DFT results

| formula | case | method | remark | ratio of the proton's diffusivity to the deuteron's (at 100 °C) | ratio of the proton's diffusivity to the deuteron's (at 200 °C) |
|---|---|---|---|---|---|
| H interstitial in 3:1:1 (In:Ga:Zn) amorphous In-Ga-Zn oxide | 168-atom cell, configuration 2 | r2SCAN + transition-state theory | a learned potential made the glass; not checked against measurements | 2.1 | 1.9 |